When the (001) surface of Ba2P2O7 (Pnma) (ending in Ba over 2 O, from the bulk band edges) is calculated with r²SCAN, the electron affinity is -0.19 eV. When a randomly mixed alloy of NiGe₀.₅Si₀.₅ (Pnma, orthorhombic) is calculated with r²SCAN, the mean nearest neighbour distances (Ni–Si) is 2.35 Å, the mean nearest neighbour distances (Ni–Ge) is 2.40 Å, the mean nearest neighbour distances (Si–Si) is 2.70 Å, the mean nearest neighbour distances (Si–Ge) is 2.74 Å and the mean nearest neighbour distances (Ge–Ge) is 2.78 Å. When the (001) surface of cadmium orthosilicate (Cd₂SiO₄) (Fddd, orthorhombic) (2 O termination above Cd₂Si, from the bulk band edges) is calculated with HSE06, the electron affinity is 4.59 eV. When a vacant S site (Va_S) in magnesium thioaluminate (MgAl₂S₄) (Pnma, orthorhombic) (site 8d at 0.16 0.5 0.24) is calculated with DD-RSH-CAM, the transition level above valence band (+2/0) is 2.81 eV, the transition level below conduction band (+2/0) is 1.92 eV, the transition level above valence band (0/-1) is 4.30 eV, the transition level below conduction band (0/-1) is 0.43 eV, the transition level above valence band (-1/-2) is 4.64 eV and the transition level below conduction band (-1/-2) is 0.09 eV. When a substitutional Ho impurity at the Ag site in BaAg2GeSe4 (I222) (in the growth that favours it most) is calculated with r2SCAN+rVV10 with HSE06 band edges (remark: further charges may be stable), the formation energy with Fermi level at valence band top (charge +2) is 2.03 eV and the formation energy with Fermi level at valence band top (charge 0) is 2.86 eV. We ran HSE06 on a Sn-on-Sb substitution (Sn_Sb) in half-Heusler ScPdSb and found that its transition level above valence band (0/-1) is 0.02 eV and its transition level below conduction band (0/-1) is 0.45 eV. When a neutral Mg vacancy in MgPd5P (P4/mmm) (Mg-rich) is calculated with r²SCAN, the unrelaxed formation energy is 3.66 eV and the change of net moment is 0.0 μB. When As1 Cd1 Ge1 P1 (110) (Cc, monoclinic) (half a plane of As termination above Cd and P and, on the other side, half a plane of As termination above Cd) is calculated with r²SCAN, the mean surface energy is 0.70 J/m² and the mean tensile surface stress averaged over directions is 2.0 N/m. We ran r²SCAN on a dilute solid solution of iron in palladium (Pd) (Fm3̄m, cubic) (remark: it replaces Pd) and found that its heat of solution from its element is -0.91 eV, its heat of solution at saturation is 0.03 eV, its change of volume is -2.4 Å³ per solute atom and its solute moment is 3.6 μB. When Mn1 Pt7 (111) (Fm3̄m, cubic) (MnPt₃ termination above 4 Pt) is calculated with r²SCAN, the work function is 5.31 eV. When Ge1 Ni8 (110) (I4/mmm, tetragonal) (Ni₂Ge termination above 3 Ni) is calculated with r²SCAN, the work function is 4.77 eV. We ran r²SCAN on cubic strontium chromite (211) (half a plane of O termination above SrCrO) and found that its tensile surface stress averaged over directions is -0.3 N/m. We ran r2SCAN with HSE06 band edges on interstitial Lu (Luᵢ) in Lu1 O6 Y3 (C2, monoclinic) (remark: further charges may be stable) and found that its emission width at 300 K (hole capture at charge +2) is 0.58 eV. We ran r²SCAN on a randomly mixed alloy of IrSbTe₀.₅S₀.₅ (P2₁3, cubic) and found that its formation energy is -0.48 eV per atom. When a C-on-P substitution (C_P) in Ga1 P1 Si1 Sr2 (P2₁/m, monoclinic) is calculated with r2SCAN+rVV10 with HSE06 band edges, the zero phonon line (hole capture at charge -1) is 0.28 eV, the relaxation energy (hole capture at charge -1) is 0.20 eV, the mean phonon energy (hole capture at charge -1) is 22 meV, the lower bound on the Huang Rhys factor (hole capture at charge -1) is 8.9 and the classical barrier to nonradiative capture (hole capture at charge -1) is 0.01 eV. We ran r2SCAN with HSE06 band edges on Li on Sr's site in SrAl4O7 (C2/c) (remark: further charges may be stable) and found that its transition level above valence band (0/-1) is 1.67 eV and its transition level below conduction band (0/-1) is 3.87 eV. When La1 Mo1 O4 (010) (C2/c, monoclinic) (2 O termination above La) is calculated with r2SCAN+U, the filled surface states above valence top is 0.40 eV and the tensile surface stress averaged over directions is 1.1 N/m. When a dilute C-on-Si substitution (C_Si) in C49 zirconium disilicide is calculated with r²SCAN, the heat of solution at saturation is 2.64 eV and the change of volume is -10.4 Å³ per solute atom. When a neutral vacant Ag site (Va_Ag) in Ag5 Ba2 S6 Y1 (C2/m, monoclinic) (site 2a at 0 0 0, Ag-rich) is calculated with r²SCAN, the formation energy is 0.66 eV. We ran r²SCAN on Sb1 Sn1 Ta6 (110) (Pm3̄, cubic) (half a plane of SnSb termination above 2 Ta) and found that its tensile surface stress averaged over directions is 3.3 N/m. We ran r2SCAN+rVV10 with HSE06 band edges on a vanadium-on-Mg substitution in As4 Mg5 Rb2 (Cmcm, orthorhombic) (site 8f at 0 0.36 0.61, in the growth that favours it most) and found that its formation energy with Fermi level at valence band top (charge +3) is 0.42 eV, its formation energy with Fermi level at valence band top (charge +2) is 0.10 eV, its formation energy with Fermi level at valence band top (charge +1) is 0.41 eV, its formation energy with Fermi level at valence band top (charge 0) is 1.17 eV, its formation energy with Fermi level at valence band top (charge -1) is 3.15 eV and its formation energy with Fermi level at valence band top (charge -2) is 5.92 eV. We ran r²SCAN on B6 Nb5 (001) (Cmmm, orthorhombic) (Nb₃B₂ termination above Nb₂B₄) and found that its work function is 4.12 eV. We ran HSE06 on a randomly mixed alloy of Zn₀.₇₄₃Hg₀.₂₅₇Te (F4̄3m, cubic) and found that its calculated band gap with spin-orbit coupling is 1.31 eV and its calculated gap bowing is 0.64 eV. When Si on the Zn site (Si_Zn) in stannite Cu₂ZnSiTe₄ (I4̄2m, tetragonal) is calculated with r2SCAN+rVV10 with HSE06 band edges, the transition level above valence band (+2/+1) is 0.23 eV, the transition level below conduction band (+2/+1) is 0.80 eV, the transition level above valence band (+1/0) is 0.40 eV and the transition level below conduction band (+1/0) is 0.63 eV.